First-principles data

* Ti$_{3}$Hf/SiO$_{2}$ stack: r2SCAN (remark: a learned potential made the glass; the effective work function missed its lab check) unrelaxed work of separation 3.045 J/m²
* YbPb in #123: r2SCAN plasma energy 5.0 eV, root mean square Fermi speed 0.64 ×10⁶ m/s, coupling weighted logarithmic mean phonon energy 6.7 meV, coupling weighted root mean square phonon energy 7.8 meV, lambda times mean square phonon energy 15 meV², phonon energy below which half of lambda lies 7.0 meV